First-principles data

CdZnAl4O8 in F-43m by DFT-r2SCAN -> net spin moment 0.0 μ_B/atom
CaLuHf2N4 in P2/m by DFT-r2SCAN -> net spin moment 0.0 μ_B/atom